Simulation summary

At the transition-state theory on ωB97M(2)//PBE0-D3(BJ) level, the gas-phase reaction GaMe3 + NH3 → GaMe2(NH2) + CH4 (remark: not checked against measurements; the barrier from the reactants' complex may be much higher) shows a common logarithm of the pseudo-unimolecular rate constant in s⁻¹ at 200 °C with the co-reactant at 100 Pa of -5.9, a common logarithm of the pseudo-unimolecular rate constant in s⁻¹ at 300 °C with the co-reactant at 100 Pa of -4.4 and a common logarithm of the pseudo-unimolecular rate constant in s⁻¹ at 400 °C with the co-reactant at 100 Pa of -3.3.
At the ωB97X-D3(BJ) level, the transition state of the gas-phase ligand exchange SiH2Cl2 + SiH2Cl2 → SiHCl3 + SiH3Cl (along the singlet reaction coordinate) shows a d(Si–H) of the breaking bond of 1.58 Å, a MBO of the breaking Si–H bond of 0.51, a d(Si–Cl) of the breaking bond of 2.36 Å, a MBO of the breaking Si–Cl bond of 0.61, an incipient Si–Cl bond distance of 2.45 Å and a Mayer's bond order for the nascent silicon-chlorine bond of 0.53.
At the r²SCAN+rVV10 level, a Pbcn Hf₀.₅Zr₀.₅O₂ (010) slab in vacuum (6 cation layers) (indexed with a = 4.9 Å, b = 5.7 Å, c = 5.2 Å, alternating Hf/Zr layers, coverage of 2 H₂O per 26 Å² surface cell on each side) (remark: not checked against measurements; it may have no barrier to the lower form; only metastable) shows a tensile surface stress along the 4.95 Å in-plane lattice vector (compression negative) of 1.52 N/m, a tension-positive surface stress at right angles to the cell's 4.95 Å side of -1.19 N/m and an absolute shear surface stress along the 4.95 Å lattice vector of 0.07 N/m.
According to HISS, a missing O atom near the SiO₂-on-Si₃N₄ interface (within a-Si₃N₄, 0.2 Å beyond interface 1, first shell of 2 Si) (remark: one site in one model; the glass itself may hold the carrier; the defect moves or rebonds away from this site; not converged with the cell's size; the same calculation in HSE06 missed its lab check) has a (+2/0) charge transition level above the a-Si₃N₄ VBM of 0.16 eV.
According to r2SCAN meta-GGA, silicon-site carbon paired with silicon-site aluminum in α-quartz silicon(IV) oxide (charge -1, C1 symmetry, local vibrational mode: the 4th highest of 5, in a phonon gap) has a mode kinetic energy fraction on O at 1.42 Å from the defect's C of 0.26, a mode kinetic energy fraction on O at 1.41 Å from the defect's C of 0.22, a fraction of the mode's kinetic energy on a nearby Si atom (larger contribution of 2 such atoms) of 0.16, a KE(defect C)/KE(mode) of 0.13, a fractional contribution of a nearby silicon atom to the kinetic energy of the mode (lesser of 2 such contributions) of 0.13 and a mode kinetic energy fraction on O at 1.32 Å from the defect's C of 0.04.
At the r2SCAN meta-GGA level, silicon-site nitrogen in zinc blende SiGe (atomically ordered alloy, global-minimum geometry for each charge state q) (remark: not checked against measurements) shows an Ω_rel at q = 0 of -19.9 Å^3, a strain derivative of the formation energy in charge state 0 under tensile biaxial strain in the (001) plane of 136 meV/% and a dE_f/dε (uniaxial stress ∥ [110], tensile ε > 0, q = 0) of 66 meV/%.
At the r²SCAN+rVV10 level, a Cl atom (in Cl2Si; bonded to Si; one of 2 alike) of reacted SiHCl3 (split into Cl2Si (on Ru), H (on Ru) and Cl (on Al and Ru)) on bare, unpassivated (110) RuAl (adsorbed at an areal density of 1.00/nm²) (remark: other products may be lower) shows a d_Cl-Si of 2.10 Å and a height above the topmost non-hydrogen atom of the adsorbate-free surface of 3.3 Å.
According to rev-vdW-DF2, one N atom filling a single Ni vacancy 1.6 Å beneath the Ni/Si-terminated (010) facet of NiSi (lattice parameters b < a < c, N moves off the lattice site on relaxation) has a height of N relative to the top atomic plane of the clean surface of 0.37 Å, a displacement Δr of N from its nominal lattice site of 2.02 Å, a nearest-neighbor N–Si distance of 1.72 Å, a nearest-neighbor N–Ni distance of 1.98 Å, a net charge on nitrogen (Bader partitioning) of -1.89 e and a largest shift in a host atom's position of 0.23 Å.
According to r2SCAN meta-GGA, a single H atom trapped in an O vacancy in amorphous InGaZnO₄, cooled at 3 K/ps (H bound to Ga/Zn at 1.56/2.23 Å, q = +1, no O closer to H than the one at 2.52 Å) (remark: a learned potential made the glass; this method's wavenumbers just missed their lab check) has a highest H vibrational frequency in the harmonic approximation of 1901 cm^-1 and a Bader net charge on hydrogen of -0.41 e.
At the transition-state theory on HSE06-D3(BJ)//r²SCAN+rVV10 level, the reaction O-H* + MoCl5 → O-MoCl4* + HCl at a full inhibitor layer of butanethiol (bound by BuSH + OH* → C4H9S* + H2O; 3.3 per nm²) on amorphous HfO₂ film surface with an areal OH density of 6.7/nm² (at a gas pressure of 10 Pa, in a 1.19 nm² simulation cell) (remark: not checked against measurements; from a constrained structure, not a true saddle; one patch of a glass that a learned potential made; the products lie above the transition state; with estimated vibrations) shows a log10 of the net rate per site in s⁻¹ at 250 °C, ignoring competing reactions of -1.8, a log10 of the net rate per site in s⁻¹ at 400 °C, ignoring competing reactions of -0.9 and a log10 of the net rate per site in s⁻¹ at 550 °C, ignoring competing reactions of -1.1.
At the r²SCAN+rVV10 level, atomic Cl adsorbed on fluorinated bixbyite Y2O3(111), with 9.3 F per nm² (areal density of adsorbates: 0.52 nm⁻²) (remark: a self-trapped state could be lower; the gap nearly closes, so it's sensitive to the cell and method; one of several forms of this termination) shows a net Bader charge of the adsorbate of -0.67 e, a vacuum energy level shift on adsorption of 1.11 eV and an absolute net spin population of the adsorbate from Hirshfeld analysis of 0.13 μB.
At the CCSD(T) with measured sublimation enthalpies level, the reaction Rh(CH2CHCH2)(CO)2(g) + 1/2 H2(g) → Rh(s) + CH3CHCH2(g) + 2 CO(g) shows a ΔH_rxn(298 K) of -0.06 eV.
At the ωB97M-V//ωB97X-D3(BJ) level, the ScCl₂⁺ + NCO + 2e⁻ channel in electron ionization of gas-phase ScCl₂(NCO) (remark: not checked against measurements) shows an Eth (thermochemical, 0 K) of 12.30 eV.
At the r²SCAN+rVV10 level, the reaction Ge-O + H2O → Ge-OH + H-O of one molecule with one Ge-O bond in GeO₂ with an amorphous structure (at the TS for cleavage of one typical Ge–O bond (length 1.76 Å, Ge–O–Ge angle 126°, Ge center bound to 4 O, departing O to 2 Ge)) (remark: a learned potential made the glass; the highest of 2 saddles) shows an imaginary-mode wavenumber with the rest of the host held rigid of 560 cm^-1, a leaving-group distance d(Ge–O_lg) at the attacked Ge of 1.95 Å, a distance between the attacked Ge and the O of the molecule of 1.99 Å, a separation between the incoming molecule's O and the transferred H of 1.37 Å and a distance between the leaving O and the transferred H of 1.11 Å.
According to r2SCAN meta-GGA, vacancy-mediated migration of silicon in dititanium nitride (Ti₂N) (P4₂/mnm, No. 136) (occupying the Ti lattice site, associated with a missing Ti atom) has a m_Si at the TS of 0.0 μB, a relaxation volume ΔV_rel at the transition state of -2.5 Å^3 and a nearest silicon-nitrogen distance at the transition state of 1.89 Å.
According to r²SCAN-D4//ωB97X-D3(BJ), the gas-phase dissociative electron attachment e⁻ + TeCl(NCO) → TeCl + NCO⁻ (remark: not checked against measurements) has an Eth (thermochemical, 0 K) of -0.96 eV.
According to harmonic transition-state theory on rev-vdW-DF2, CH₂NH₂* decomposition to CHNH₂* + H* over Mo/N-terminated β-Mo₂N(001) (remark: this method missed its lab check on barriers) has a log10(k_rev/s⁻¹) at 300 °C, per site at unit coverages of 6.6.
According to r²SCAN+rVV10 with HSE06 band edges, molybdenum-site arsenic in 2H-moly disulfide (P6₃/mmc, No. 194) (remark: such peaks were too low in GaN; this method missed its lab check on levels) has a luminescence peak if a centre of charge 0 captures an electron radiatively of 1.04 eV.
At the optB88-vdW//r²SCAN+rVV10 level, RuO4 adsorbed on a full inhibitor layer of iodoethane (bound by EtI → C2H5* + I*; 2.7 per nm²), less one molecule per cell, on bare Cu(111) (1.48 nm² cell) (remark: not checked against measurements) shows a non-dissociative adsorption energy (negative if bound) of -2.90 eV.
At the r2SCAN meta-GGA level, an O atom (bonded to 2 In and 1 Zn; 3.01 Å from the defect) at an O vacancy (charge 0; the missing O was bonded to 2 In and 1 Zn; nearest metals In at 1.7 Å, Zn at 2.0 Å, In at 2.2 Å, In at 3.1 Å and Zn at 3.8 Å) in amorphous indium zinc oxide with an atomic In:Zn ratio of 1:1 (remark: such values missed their lab check; a learned potential made the glass; the sign means little, as η is near 1) shows a ¹⁷O quadrupolar coupling constant C_Q of -4.54 MHz and an electric field gradient asymmetry parameter of 0.90.
At the a collision-limit estimate on PBE0-D3(BJ) level, the gas-phase reaction Hf(SiH3)(NMe2)3 → Hf(NMe2)3 + SiH3 (remark: not checked against measurements) shows a log10 of an upper bound on the high-pressure rate constant in s⁻¹ at 200 °C of -13.9, a log10 of an upper bound on the high-pressure rate constant in s⁻¹ at 300 °C of -8.2 and a log10 of an upper bound on the high-pressure rate constant in s⁻¹ at 400 °C of -4.3.
According to rev-vdW-DF2, Ta(CH₃NCH₂)(N(CH₃)₂) on TaSi₂(101̄2), Si termination has a Ta–C bond length in the adsorbate of 2.71 Å.
At the r²SCAN+rVV10 level, one Kr atom in non-crystalline SiO₂ with 1 mol of OH per 6 mol of Si (simulation cell Si₃₆O₇₅H₆) (at one supercell's bottleneck, with a closest Kr–H contact of 2.74 Å and its centre 0.87 Å from the nearest atom of the empty host) (remark: not checked against measurements; the glass is a bond-switching model) shows a permeation barrier (highest point on the lowest-barrier path through the glass, relative to the free gas) of 0.97 eV, a percolation barrier for diffusion through the glass, measured from the deepest site of 1.20 eV and a zero-point energy (ZPE) correction to the energy barrier for permeation of 0.01 eV.
At the PBEsol ΔSCF on r²SCAN geometries level, an O atom (bonded to 1 Ti at 2.06 Å, 2 Hf at 2.14 to 2.21 Å and 1 La at 2.48 Å; bonded to the added La; 2.1 Å into the amorphous HfO2 from the electrode's outer plane) at La on Hf's site (2.9 Å into the amorphous HfO2 from the electrode's outer plane) in a stack of pair of (001) TiN electrodes separated by amorphous HfO₂ and amorphous SiO₂ (stack enriched in O by 1.7 atoms/nm²) (remark: atoms' shifts narrowly missed their lab check; one small model of the interface; includes a wider rearrangement of the stack) shows an O 1s chemical shift relative to the same atom in the absence of the defect of -0.41 eV, an O 1s chemical shift due to initial-state effects, relative to the same atom in the defect-free system of -0.31 eV and an O 1s chemical shift due to final-state effects, relative to the same atom in the defect-free system of -0.10 eV.